Computed values

hcp Ru(0001) / AlNi-terminated Cmmm Ni5Al3(001) junction, listed from the bottom up, matched at 15:4 surface cells, strained by up to 2.7%, each crystal's close-packed rows turned from the last one's by 14° by DFT-PBEsol (remark: the same calculation in r2SCAN missed its lab check; an idealized interface) → interfacial work of adhesion, Ni5Al3 overlayer on Ru 4.29 J/m²
the fcc Rh(111) / 4 atomic planes of bcc Nb(110) / fcc Rh(111) junction, listed from the bottom up, matched at 11:9:11 surface cells, strained by up to 0.4%, each crystal's close-packed rows turned from the last one's by 5° then 5°, the two leads aligned by DFT-PBEsol (remark: the same calculation in r2SCAN missed its lab check; an idealized interface) → Wad (Nb/upper Rh) 5.33 J/m²
bcc Mo(110) / 9 atomic planes of O-terminated monoclinic MoO2(010) / bcc Mo(110) junction, listed from the bottom up, matched at 12:3:12 surface cells, strained by up to 2.8%, each crystal's close-packed rows turned from the last one's by 12° then 12° by DFT-PBEsol (remark: the same calculation in r2SCAN missed its lab check; an idealized interface; a layer is distorted or partly rebuilt; a lower structure may exist) → work of adhesion of the interface between the lower Mo and the MoO2 layer 3.42 J/m²
7 atomic planes of B1 TaN(111), N-terminated, between CsCl-type NiAl(110) electrodes, listed from the bottom up, matched at 8:11:8 surface cells, strained by up to 2.4%, each crystal's close-packed rows turned from the last one's by 8° then 8° by RPBE (remark: the same calculation in r2SCAN missed its lab check; an idealized interface; a layer is distorted or partly rebuilt; counted to the lower form of the bare face) → W_adh (lower NiAl/TaN interface) 0.74 J/m²